First-principles data

With N12, we obtain for C2N2Se4 (P21/c) (remark: doubtful: it includes the strain energy of another functional's geometry) an E_form of 0.42 eV atom⁻¹.

Calculations on Hf2Sn3Se10 (C2/m, monoclinic) with vdW-DF2 (remark: doubtful: it includes the strain energy of another functional's geometry) yield an E_form of -0.57 eV atom⁻¹.